| formula | space group | case | method | result |
|---|---|---|---|---|
| NiAs-type IrSn | P63/mmc | +1.5% biaxial strain in the (11-20) plane | LDA | DOS near EF (about ±0.2 eV) 0.389 states/eV per atom; mean Fermi speed 7.845 10⁵ m/s; strain energy 4.864 meV/atom; ⟨σ∥⟩ (tension positive) 2.626 GPa |
| KLiCrO4 | I-4 | +2% biaxial strain parallel to (001), zero out-of-plane strain | r²SCAN | electron effective mass 4.70 m_e |